tungsten diselenide (WSe2) (space group P63/mmc, No. 194)
functional: r2SCAN+rVV10
calculated spin-orbit-corrected bandgap E_g: 1.04 eV
measured: WSe2 (2H): band gap 1.2 eV (indirect, bulk)

cuprous oxide (Cu2O) (space group Pn-3m, No. 224)
functional: dielectric-dependent hybrid r2SCAN
calculated spin-orbit-corrected bandgap E_g: 1.76 eV
measured: band gap 2.0 eV (0 K)